Calculated properties

1. reaction CH3* → CH2* + H* on Si-terminated NiSi2(111) precovered with 5.2 CH3 per nm², in-plane cell area 1.15 nm²: RPBE//rev-vdW-DF2 activation energy from the adsorbed reactant 1.77 eV, E_a,rev (from separately adsorbed products) 0.80 eV, transition-state destabilisation relative to the clean surface, both energies referenced to the gas (positive = less stable) 0.21 eV
2. clean InSb (110), reaction Ga(C2H5)3(g) → Ga(C2H5)2* + C2H5* (dissociative adsorption; Ga(C2H5)2 goes to the Sb atom and C2H5 to the In atom) at two bonded surface atoms (bare In and bare Sb), A = 1.80 nm² per surface cell: HSE06-D3(BJ)//r2SCAN+rVV10 (remark: not checked against measurements) adsorption energy before reaction (negative if bound) -1.09 eV, product energy referenced to the separated reactants -1.32 eV